First-principles data

| Compound | Symmetry | System | Method | Result | measured |
|---|---|---|---|---|---|
| orthorhombic SnHfO₄ | Cmmm | - | WC | lowest q = 0 optical phonon frequency ν_opt (minus sign if imaginary) 100.2 cm^-1 | - |
| tetragonal TiSr₂N₂Br₂ | I4/mmm | +1.6% [001] uniaxial strain | LAK | calculated VBM–CBM gap 0.31 eV | - |
| hexagonal Cr₃La₅P | P6₃/mcm | - | DFT (PBE) | volume per atom 29.1 Å^3/atom | - |
| tetragonal manganese dioxide | P4₂nm | biaxially strained by -3% in the (001) plane | DFT (PBE) | unit-cell parameter a 4.305 Å; lattice constant c 2.940 Å; theoretical density 5.298 g/cm³; average nearest-neighbor distance 1.864 Å; shortest center-to-vertex distance in the Mn coordination polyhedron 1.864 Å; largest Mn–ligand distance in the first coordination shell 1.902 Å | unstrained MnO2 (rutile, P42/mnm): density 5.026 g/cm³ |